C, sheet, +1.5% uniaxial strain along a shortest lattice vector / DFT-LDA / energy difference ΔE with respect to the unstrained lattice 6.186 meV per atom / σ_2D (uniaxial, tensile positive) 5.083 N/m